According to PBE+rVV10L, PdBrCl (P2/c) (2 + 2 superlattice) (remark: doubtful: it includes the strain energy of another functional's geometry) has a formation enthalpy of -0.49 eV per atom.
According to r2SCAN, TaWMo2P4 (Pmm2) has a formation enthalpy of -0.69 eV per atom.